Crystal	Symmetry	Functional	Remark	Energy of mixing from CuAlO2 and AgAlO2 in the R-3m structure [meV/atom]
AgAl3Cu2O6	C2/m, monoclinic	r²SCAN0	doubtful: it includes the strain energy of another functional's geometry	14.22